Simulation summary

crystal	space group	method	result
LiBaLaTeO₆	F-43m	DFT (r2SCAN)	enthalpy of formation -2.49 eV atom⁻¹
Ba₂Au₇Ga	P-4m2	DFT (r2SCAN)	average QTAIM charge of Ba 1.42 e; average QTAIM charge of Au -0.46 e; average QTAIM charge of Ga 0.39 e
Zr₁₃Ti₂	P-1	DFT (r2SCAN)	volume 22.4 Å3/atom
ScNbB3	Cmcm	DFT (r2SCAN)	Sc 3d projected DOS at the Fermi level (states/eV per Sc atom) 0.54; Nb 4d projected DOS at the Fermi level (states/eV per Nb atom) 0.56; B 2p projected DOS at the Fermi level (states/eV per B atom) 0.094
HfCo₄Sn	F-43m	DFT (r2SCAN)	CIE L* 82; CIE a* 0.00; CIELAB b* 5; metric chroma C*ab 5
Y2Fe2C3	C2/m	DFT (r2SCAN)	resistivity–mean free path product along the worst axis 47.8 ×10⁻¹⁶ Ω m²
CuScSnSe₂S	Cmcm	DFT (r2SCAN)	density ρ 5.53 g/cm3
Cr8Rh	I4/mmm	DFT (r2SCAN)	DOS at EF 0.64 per eV per atom
Bi₂FeO(SeO₃)₂Cl₃	P2₁/m	r²SCAN+U+rVV10	average QTAIM charge of Bi 1.97 e; average QTAIM charge of Fe 1.96 e; average QTAIM charge of Se 2.11 e; average QTAIM charge of Cl -0.64 e; average QTAIM charge of O -1.17 e
BaPtPuO6	P-31c	DFT (r2SCAN)	average QTAIM charge of Ba 1.70 e; average QTAIM charge of Pt 1.62 e; average QTAIM charge of Pu 2.62 e; average QTAIM charge of O -0.99 e
CsTiI₂Cl	Cmcm	r²SCAN+U+rVV10	electron DOS effective mass 12 mₑ; electron effective density of states (Nc) at 300 K 9.9e+20 per cm³; energy separation to the next conduction band of the same spin 0.00 eV; effective mass (holes) 4.2 mₑ; valence band DOS mass 6.2 mₑ; 300 K effective density of valence-band states NV 3.9e+20 per cm³
MgPd12Ga3	P4/mmm	DFT (r2SCAN)	unscreened free-carrier plasma energy ħω_p 4.32 eV; lowest bare plasma energy over all polarisations 3.84 eV; negative of the ratio of the real to the imaginary part of the permittivity at 633 nm 0.09; solar absorptance αs (opaque) 36 %; visible light transmittance of a 10 nm film 16 %; energy width ΔE of the hyperbolic window 0.00 eV
Tl₃BaMn₂F₉	P-3m1	r²SCAN+U	principal component of the electric field gradient at the barium site -23.4 ×10²¹ V/m²; quadrupole asymmetry parameter for barium 0.00; Ba quadrupolar coupling constant CQ (absolute value) 133 MHz; highest-frequency Ba NQR line 66.7 MHz; principal component of the electric field gradient at the manganese site 1.24 ×10²¹ V/m²; quadrupole asymmetry parameter for manganese 0.00
ScZrS	P4/nmm	DFT (r2SCAN)	scandium 3d occupation number per atom 1.8; centre of gravity of the occupied Sc 3d states with respect to the Fermi energy -2.72 eV; zirconium 4d occupation number per atom 3.2; centre of gravity of the occupied Zr 4d states with respect to the Fermi energy -1.19 eV; sulfur 3p occupation number per atom 4.8; centre of gravity of the occupied S 3p states with respect to the Fermi energy -5.00 eV
Rb2SrTlSb2	Pmc21	r²SCAN+rVV10	principal component of the electric field gradient at the strontium site -3.50 ×10²¹ V/m²; quadrupole asymmetry parameter for strontium 0.92; Sr quadrupolar coupling constant CQ (absolute value) 25.8 MHz; highest-frequency Sr NQR line 3.99 MHz; principal component of the electric field gradient at the thallium site 12.5 ×10²¹ V/m²; quadrupole asymmetry parameter for thallium 0.47
Nb2C	Pbcn	DFT (r2SCAN)	real part of the relative permittivity at 633 nm 4.1; optical dielectric constant (imaginary part, 633 nm) 21